Q: What does r²SCAN+rVV10//rev-vdW-DF2 give for C–SiI₃ bond scission in cyclo[CH(SiI₃)CHCHCHCH]* giving (Cp)* + SiI₃* on Mo/Si-terminated tetragonal MoSi₂(110) (remark: not checked against measurements)?
A: The reaction energy (each species adsorbed separately) is -0.96 eV.

Task: estimate the r2SCAN meta-GGA result for interstitial nitrogen (Nᵢ) in theta-alumina (C2/m) (at the lowest point of the migration energy curve) (remark: not checked against measurements).
Answer: lowest principal value of the elastic dipole (positive if it expands the crystal) (charge -1, Fermi level at the valence band top) 4.8 eV, middle principal value of the elastic dipole (positive if it expands the crystal) (charge -1, Fermi level at the valence band top) 10.2 eV and highest principal value of the elastic dipole (positive if it expands the crystal) (charge -1, Fermi level at the valence band top) 21.3 eV

Task: estimate the r²SCAN+rVV10 result for an O vacancy near the SiO₂/Al₀.₂₅Ga₀.₇₅N interface, polar faces of Al₀.₂₅Ga₀.₇₅N (5.9 Å into the amorphous SiO2 from interface 1, the metal face, (0001), of Al0.25Ga0.75N against SiO2, total charge 0, reaction: among the atoms of Si-Si + a free H atom, a step that forms Si-H) (remark: one path at one site in one model; not checked against measurements).
Answer: energy of the final state relative to the neutral site alone and a free H atom -3.19 eV

Task: estimate the r²SCAN ΔSCF on r²SCAN+rVV10 geometries result for a C atom (bonded to H, N and C; one of 2 alike) of intact adsorbed pyridine on pristine Cu₂O (111) facet (adsorption density 0.81 nm⁻²) (remark: not checked against measurements; another termination may be more stable; the surface is metastable, as it has a lower form; includes a rearrangement of the slab; less sure, as electrons probably drifted into a level that the hole pulls down).
Answer: core-level C 1s binding-energy shift (relative to C bonded to H, N and C in gaseous pyridine) -0.09 eV and final-state (screening) part of the C 1s shift (relative to C bonded to H, N and C in gaseous pyridine) -1.88 eV

Q: What does G0W0@ωB97X-D3(BJ)//ωB97X-D3(BJ) give for gaseous RuH (name: ruthenium monohydride) (remark: not checked against measurements)?
A: The binding energy of occupied level 1 (counted from the highest, with levels of like energy grouped) is 7.6 eV, the binding energy of occupied level 2 (counted from the highest, with levels of like energy grouped) is 7.9 eV, the binding energy of occupied level 3 (counted from the highest, with levels of like energy grouped) is 9.3 eV, the binding energy of occupied level 4 (counted from the highest, with levels of like energy grouped) is 10.0 eV, the binding energy of occupied level 5 (counted from the highest, with levels of like energy grouped) is 10.3 eV and the binding energy of occupied level 6 (counted from the highest, with levels of like energy grouped) is 11.3 eV.

Q: What does PBEsol on HSE06 geometries give for Cr on Ti's site in tetragonal SrTiO3 (I4/mcm) (charge -1, spin 3/2, about C1 symmetry, nucleus: Ti with 6 O at 1.86 to 2.05 Å, 3.84 Å from the atom with the most spin, mean of 3 alike) (remark: some of the distortion may be the host's own; its structure isn't quite that of the measured centre)?
A: The net spin on the atom (in its Voronoi cell) is 0.033 electrons.

Task: estimate the PBEsol ΔSCF on r²SCAN+rVV10 geometries result for an N atom (bonded to 2 H and C) of intact adsorbed aniline on clean Pt(111) surface (adsorption density 0.94 nm⁻²) (remark: its lab check passed, but had no case like this).
Answer: core-level N 1s binding energy (from the Fermi level, calibrated to one measured line) 399.27 eV

Q: What does r²SCAN on HSE06 geometries give for the calcium–zinc complex (CaAl–ZnAl) in AlN (aluminum nitride) (net charge +1, electron spin 3/2, roughly Cs local symmetry) (remark: a state with opposed spins is lower; the ground state is unsure)?
A: The net spin on all the Al atoms is -0.01 electrons, the net spin on all the Ca atoms is 0.12 electrons, the net spin on all the N atoms is 2.84 electrons and the net spin on all the Zn atoms is 0.05 electrons.